crystal & space group & system & theory & volume [Å³/atom] \\
\hline
CoAl2SO8 & Cmmm & +1.6% biaxial strain in the (001) plane & GGA-PBEsol & 8.7 \\